Computed values

- clean Ru(0001) compared with amorphous SiO$_2$ with an OH density of 4.1 nm⁻², initial uptake of triethylaluminium after the inhibitor (dimethylamino)trimethylsilane (100 Pa; a layer with a one-molecule gap in each cell wherever it stays), precursor at 10 Pa: transition-state theory on optB88-vdW//r2SCAN+rVV10 (no better than guessing on published processes) (remark: r2SCAN+rVV10 missed its lab check on sticking probabilities; first steps on ideal surfaces, not a film's selectivity; one patch of a glass that a learned potential made; the slab has a lower form; this approach missed its lab check on selectivity; uptake on Ru(0001) may be too high; uptake on SiO2 may be too high) log10 of the ratio of the uptake rate on Ru(0001) to that on SiO$_2$ at 150 °C 0.7, log10 of the ratio of the uptake rate on Ru(0001) to that on SiO$_2$ at 250 °C 1.7